First-principles data

According to LAK on r2SCAN geometries, an O atom (of a hydroxyl; neighbours Zn at 2.03 Å (which has 5 O), In at 2.14 Å (3 O); H at 0.977 Å; 0.98 Å from the defect) at interstitial H (charge -1; as a hydroxyl; nearest metals Zn at 2.5 Å, Ga at 2.5 Å, In at 2.6 Å, In at 2.7 Å and Zn at 3.0 Å) in InGaZnO4 in a low-density amorphous state at 5.24 g/cm³ (remark: such values missed their lab check; a learned potential made the glass; metals trap two of the electrons, and in HSE06 such forms are almost never as stable as charge +1; includes a lasting rearrangement of the glass) has a quadrupole coupling C_Q of ¹⁷O of -6.38 MHz and a field-gradient asymmetry η of 0.20.